Simulation summary

bilayer ruthenate Ru<sub>2</sub>Ca<sub>3</sub>O<sub>7</sub>, (001) facet, 2 O termination above 2 Ca by DFT-r2SCAN → workfunction 4.1 eV
MoTi<sub>5</sub>C<sub>6</sub> in #12, (010) facet, Ti<sub>2</sub>C<sub>2</sub> termination above TiMoC<sub>2</sub> by DFT-r2SCAN → workfunction 3.5 eV
In<sub>3</sub>Ca<sub>8</sub> in #2, (010) facet, Ca termination above Ca<sub>2</sub>In by DFT-r2SCAN → workfunction 2.7 eV
MgZn2-type Ru<sub>2</sub>Sm, (0001) facet, Ru termination above Sm by DFT-r2SCAN → workfunction 2.9 eV
Sn<sub>5</sub>Rh<sub>3</sub>Tb<sub>2</sub> in #36, (001) facet, Sn termination above RhSn by DFT-r2SCAN → workfunction 4.6 eV
ScHfGe2 in Amm2, (111) surface, ending in Ge over Hf by DFT-r2SCAN → workfunction 4.2 eV
DyCrO4 in I41/amd, (101) surface, ending in O over CrO and O by DFT-r2SCAN → workfunction 5.5 eV
TiFeRhAl in F-43m, (111) surface, ending in Fe over Al by DFT-r2SCAN → workfunction 4.2 eV
InAg<sub>4</sub>Sc<sub>5</sub> in #123, (100) facet, 5 Sc termination above Ag<sub>4</sub>In by DFT-r2SCAN → workfunction 3.4 eV
Al<sub>2</sub>V<sub>5</sub>C<sub>3</sub> in #166, (01-12) facet, Al termination above V, V, C and VC by DFT-r2SCAN → workfunction 4.3 eV
Fe<sub>5</sub>O<sub>7</sub> in #12, (201) facet, FeO termination above Fe by DFT-r2SCAN → workfunction 5.0 eV
InIr<sub>2</sub>Ca<sub>2</sub> in #71, (011) facet, CaIr termination above CaIr by DFT-r2SCAN → workfunction 3.0 eV
Y6PdTe2 in Pnma, (001) surface, ending in Te over Y and Y by r²SCAN+rVV10 → workfunction 3.3 eV
In<sub>8</sub>IrY<sub>2</sub> in #123, (001) facet, YIn termination above 2 In by DFT-r2SCAN → workfunction 3.7 eV
C15 Rh<sub>2</sub>Lu in #227, (100) facet, 2 Rh termination above Lu by DFT-r2SCAN → workfunction 4.4 eV
MnFe5Al6 in Cmmm, (001) surface, ending in 3 Al over 3 Fe by DFT-r2SCAN → workfunction 4.5 eV
PtNi<sub>5</sub> in #12, (110) facet, half a plane of Ni termination above Ni, Ni and Pt by DFT-r2SCAN → workfunction 4.5 eV
TiW in Amm2, (001) surface, ending in Ti3W over 3 W by DFT-r2SCAN → workfunction 4.5 eV
Fe<sub>3</sub>Sc<sub>2</sub>Si in #194, (0001) facet, Si termination above Sc by DFT-r2SCAN → workfunction 3.9 eV
V<sub>5</sub>MnO<sub>12</sub> in #5, (100) facet, 3 O termination above O by DFT-r2SCAN → workfunction 5.0 eV
Ca10Pt7Si3 in P63/mcm, (10-11) surface, ending in half a plane of Pt over Si, Ca, CaPt, Ca, Ca, Ca, Pt, PtSi, Pt, Ca, Ca, Ca, CaPt, Ca, Si, 2 Pt and Si by DFT-r2SCAN → workfunction 3.1 eV
Mg2B25 in P-4n2, (001) surface, ending in 2 B over 10 B by DFT-r2SCAN → workfunction 5.0 eV
Y3Mg3RhPtCu in P-6, (10-10) surface, ending in half a plane of Mg over YMgCu, Mg and Rh by DFT-r2SCAN → workfunction 3.3 eV
Mn<sub>3</sub>Zn<sub>3</sub>O<sub>8</sub> in #12, (001) facet, Zn termination above O by DFT-r2SCAN → workfunction 5.2 eV